Task: estimate the HSE06 result for Cu2ZnSnO4 (C2/m).
Answer: calculated band gap 1.8 eV

Experiment gives GaAs0.25Sb0.75 (alloy, F-43m) a thermal conductivity of 5.8 W/(m K) (ceramic, 300 K, total, hot pressed).
Q: What does PBEsol give for trigonal Ga₄Sb₃As (P3m1, No. 156) (remark: metallic, and in good metals electrons carry most of the heat; the lattice part leaves out scattering by electrons, so may be too high)?
A: The lowest optical phonon at the zone centre (negative if imaginary) is 36.16 cm⁻¹, the mean lattice thermal conductivity at 300 K is 16.25 W/(m K), the lattice thermal conductivity across the c axis at 300 K is 17.43 W/(m K), the lattice thermal conductivity along the c axis at 300 K is 13.90 W/(m K) and the mean lattice thermal conductivity at 300 K with a single isotope of each element is 16.55 W/(m K).

Task: estimate the LDA result for SrRhFeB2 (I-4m2).
Answer: calculated band gap 0.0 eV

Q: What does r²SCAN give for tetragonal SnGaTi₂ (I-4m2, No. 119)?
A: The resistivity at 300 K is 29 μΩ cm.

Task: estimate the r²SCAN result for SiTe2 (I-42d) (remark: doubtful: two programs disagree under PBEsol).
Answer: mean lattice thermal conductivity at 300 K 3.008 W/(m K), lattice thermal conductivity across the c axis at 300 K 2.780 W/(m K), lattice thermal conductivity along the c axis at 300 K 3.464 W/(m K) and mean lattice thermal conductivity at 300 K with a single isotope of each element 3.106 W/(m K)

Q: What does SevenNet-l3i5 (machine-learned potential) give for Sc2Ni3Pt (R-3m)?
A: The shear modulus (Hill average) is 49.53 GPa, the Young's modulus (Hill average) is 134.0 GPa, the elastic constant C11 is 244.5 GPa, the elastic constant C12 is 121.1 GPa, the elastic constant C13 is 117.6 GPa and the elastic constant C33 is 183.0 GPa.

Q: What does r²SCAN give for trigonal Al₃Ga₅N₆As₂ (P3m1, No. 156) (remark: without LO-TO splitting)?
A: The highest zone-center phonon is 725 cm-1.

Q: What does PET-OMat-S (machine-learned potential) give for orthorhombic AuRb₄Br₃ (Cmmm, No. 65)?
A: The volume is 44 Å³/atom.

Q: What does LDA give for orthorhombic HfZrN₂ (Pmmn, No. 59) (constrained to the ZrTiN₂ lattice)?
A: The density of states within about 0.2 eV of the Fermi level is 0.273 states/eV per atom.

Task: estimate the r²SCAN result for monoclinic BiIrP (P2₁/c, No. 14).
Answer: calculated band gap 0.2 eV

Task: estimate the r²SCAN result for monoclinic Zn₃BeSe₄ (Pm, No. 6).
Answer: mean distance from the Be site to its 4 nearest neighbours 2.288 Å

Task: estimate the G0W0+BSE result for triclinic HfSr₄Ge₃O₁₂ (P-1, No. 2).
Answer: refractive index at 589 nm with excitons 1.970

Task: estimate the PET-OMAD-S (machine-learned potential) result for cubic MgHg₃S₄ (P-43m, No. 215).
Answer: bulk modulus 58 GPa

Q: What does PBEsol give for HgBe3S2Se2 (Cmm2)?
A: The electron effective mass is 0.18 m_e.

Task: estimate the AM05 result for Ta2Mn2Ir3Rh (Fmmm) (remark: doubtful: it includes the strain energy of another functional's geometry).
Answer: formation energy -0.4 eV/atom

Task: estimate the PBEsol result for monoclinic Cu₂AgNi (P2/m, No. 10).
Answer: bulk modulus 166 GPa